Computed values

At the r2SCAN ΔSCF on r2SCAN+rVV10 geometries level, a surface Hf atom (bonded to 6 O, and to C of the adsorbate; 1.6 Å below the adsorbate-free surface's top heavy atom) beside intact adsorbed RuCp2 on HfO2(-111) (monoclinic, hydroxylated, 2.3 terminal OH nm⁻² + 2.3 bridging OH nm⁻²) (coverage 0.76 per nm²) (remark: its lab check passed, but had no case like this; less sure for a transition metal in a compound) shows an initial-state part of the Hf 4f7/2 shift (relative to the substrate's own line) of 0.24 eV. At the r2SCAN ΔSCF on r2SCAN+rVV10 geometries level, a Hf atom (in Cl3Hf; bonded to 3 Cl, and to As of the surface) of the adsorbed product of the step HfCl4 → HfCl3* + Cl* on clean (110)-oriented GaAs surface (coverage 0.74 per nm²) (remark: not checked against measurements; the product may have lower forms; less sure for a transition metal in a compound) shows an initial-state part of the Hf 4f7/2 shift (relative to Hf bonded to 4 Cl in gaseous HfCl4) of 0.22 eV.